L12 PdCu3 (space group Pm-3m), Mo substituting for Pd, 12.5% Mo by DFT-r2SCAN → N(E) within ~0.4 eV of E$_{F}$ 0.471 states/eV per atom
tantalum niobium vanadium oxide TaNbV$_{2}$O$_{10}$ (space group P1), neutral O monovacancy (site 1 of 10), supercell of 28 atoms by SOGGA → calculated HOMO-LUMO energy gap ΔE$_{HL}$ 0.140 eV
calcium ruthenium hydride Ca$_{2}$RuH$_{6}$ (space group Fm$\bar{3}$m) by TPSS → calculated maximum gap around the Fermi energy 2.642 eV, calculated HOMO-LUMO energy gap ΔE$_{HL}$ 2.642 eV
ZrTi3Te8, neutral Zr-on-Ti antisite in a sheet, 36-atom cell by DFT-r2SCAN → work function Φ 4.97 eV
Cr3Si-type Nb$_{3}$Pt, Zn on the Nb site, 1 in every 24 substituted by DFT-HSE06 → N(E) within ~0.4 eV of E$_{F}$ 0.710 states/eV per atom
niobium nickel boride NbNiB$_{2}$ (space group Pnma), Al on the Ni site, 25% Al-doped by HSE12s → N(E) within ~0.4 eV of E$_{F}$ 0.206 states/eV per atom
Co-Pt-Ni compound Co$_{2}$Pt$_{3}$Ni$_{4}$ (space group C2/m) by r2SCAN+rVV10 → N(E) within ~0.2 eV of E$_{F}$ 0.828 states/eV per atom, spin polarisation near the Fermi level -68.93 %, largest single-site spin moment (m$_{max}$) 2.123 Bohr magnetons
Hf4AlP (space group I422), Ti substituting for Hf, 1 in 16 by DFT-r2SCAN → lattice constant a 6.565 Å, cell length c 5.172 Å, mean distance between the dopant and its 15 nearest neighbours 3.155 Å, relative variation of the volume per atom -0.943 %